DFT results

r²SCAN gives UTh₃Sr₄N₈ [R-3m, no. 166] a bulk resistivity times mean free path along the axis where the product is largest of 43.9 ×10⁻¹⁶ Ω m² and a transport spin polarisation of -2 %.
r²SCAN predicts that Au₂PdNa₆ [R-3m, no. 166] has a bulk resistivity times mean free path along the axis where the product is largest of 30.6 ×10⁻¹⁶ Ω m².
r²SCAN gives Sn₂NiBaGe [I4mm, no. 107] a bulk resistivity times mean free path along the axis where the product is largest of 24.8 ×10⁻¹⁶ Ω m².
r²SCAN predicts that RhNiW₂ [Pmm2, no. 25] has a bulk resistivity times mean free path along the axis where the product is largest of 12.2 ×10⁻¹⁶ Ω m².